DFT results

r2SCAN+rVV10 with HSE06 band edges predicts that a Ca2Nb2O7(110) [Fd-3m]/GeS(001) [Pnma] stack has a valence offset (film less substrate) of -1.76 eV and a conduction offset (film less substrate) of -0.522 eV.